First-principles data

Compound  Symmetry  Case  Method  Remark  Result
Pt3SiGe  Cmcm, no. 63  -  DFT (PBEsol)  -  formation energy from the elements -0.6 eV atom⁻¹
BaZnO2  R-3m, no. 166  -  DFT (r2SCAN)  -  formation energy from the elements -2.1 eV atom⁻¹
LaMnSi  P4/nmm, no. 129  using the LaMnGe cell parameters  PBEsol+DMFT  -  maximum long-time d-shell magnetic moment in the paramagnetic phase 1.913 Bohr magnetons; instantaneous d-shell moment (maximum over sites) 2.618 Bohr magnetons; quasiparticle mass enhancement factor m*/mb 3.188
K2GeCl6  I4/m, no. 87  -  DFT (PBEsol)  -  electron effective mass 0.55 m0
La2Rh4CuNiB2  I4/mmm, no. 139  -  DFT (r2SCAN)  -  density 9.148 g/cc; average nearest-neighbour interatomic distance 2.269 Å; lattice parameter along the a axis 6.042 Å; unit cell dimension c 8.287 Å; average distance from the Cu site to its 2 nearest neighbors 2.117 Å
Sc4S3O4  Amm2, no. 38  -  hybrid DFT (HSE06)  doubtful  electron effective mass 0.32 m0
Ga6PAs4Sb  Pmm2  -  DFT (r2SCAN)  -  lattice parameter along the a axis 4.038 Å; cell length b 4.038 Å; unit cell dimension c 17.11 Å; density 5.181 g/cc; average nearest-neighbour interatomic distance 2.458 Å
KAlSe2  C2  -  hybrid DFT (HSE06)  -  calculated energy gap 3.7 eV
ZrRhPtAu  Pmmm  -  hybrid DFT (HSE06)  -  electronic density of states near the Fermi level (within about 0.2 eV) 0.083 states/eV per atom; shear modulus (VRH average) 104.1 GPa; aggregate Young's modulus Y (VRH) 269.4 GPa; Poisson's ratio (Voigt–Reuss–Hill average) 0.293; aggregate compressional wave velocity VP 4.872 km s⁻¹; aggregate shear-wave velocity VS 2.635 km s⁻¹
Ga4Al2AsSb5  P3m1, no. 156  -  DFT (r2SCAN)  -  lowest optical-branch frequency at the BZ center (negative for an imaginary mode) 32.06 cm⁻¹
Be2CdZn2S5  R3m, no. 160  -  HSE06+BSE  -  lowest direct exciton binding energy 0.262 eV; lowest optically allowed excitonic transition energy 2.961 eV; BSE refractive index at 589 nm 2.453
HfMnGa  I4mm, no. 107  -  hybrid DFT (HSE06)  -  mean atomic volume 15 Å³/atom
ZrSiC2  P3m1  -  DFT (r2SCAN)  doubtful  electron effective mass 0.26 m0
K2VCl3F  Immm, no. 71  -  DFT (PBEsol)  not the ground state; without LO-TO splitting  highest phonon wavenumber at q = 0 (without LO–TO splitting) 403 cm⁻¹
CsAu  Cmcm  -  ωB97X  -  calculated Eg^dir 3.668 eV
GeC2O4  C2/c  -  HLE17  -  calculated energy gap 3.3 eV